Computed values

crystal & case & theory & remark & result \\
\hline
SiO2 on 4H-SiC(1-100) & O atom (bonded to 3 Si at 1.72 to 1.84 Å; 4.8 Å from the defect's centre; 5.9 Å into the amorphous SiO2 from the other interface) at an O vacancy (charge +2; 4.6 Å into the amorphous SiO2 from the interface) in a stack & r²SCAN ΔSCF on HSE06 geometries & atoms' shifts narrowly missed their lab check; one small model of the interface; atoms move off their sites; not converged with the cell's size & O 1s core-level shift relative to the same atom in the defect-free structure 2.92 eV \\
H loss from Ti(CH$_3$)Cl$_3$* to give Ti(CH$_2$)Cl$_3$* and H* on the Si-terminated (111) facet of C54-type TiSi$_2$ already carrying 8.8 Si adatoms per nm² & surface cell area 1.36 nm² & optB88-vdW//rev-vdW-DF2 & the same calculation in rev-vdW-DF2 missed its lab check on clean surfaces' barriers; the clean surface was searched harder than the layer; only an estimate, as no saddle converged & transition-state energy relative to that on the clean surface, both referenced to the gas phase 0.39 eV \\